crystal & symmetry & case & functional & density of electronic states g(E) within roughly 0.4 eV on either side of the Fermi level [states/eV per atom] \\
\hline
Pt2Se3Te & P1 & neutral Pt vacancy (next to 4 Se and 2 Te), 36-atom cell & r²SCAN+D3(BJ) & 0.254 \\
Co3 V1 & Pm$\bar{3}$m, No. 221 & gold substitutional on vanadium, 1 out of 8 & HSE03 & 0.483 \\